DFT results

* BaIrNiCu (space group R3m), (11-20) surface, 6.3 Å film: r²SCAN workfunction 3.38 eV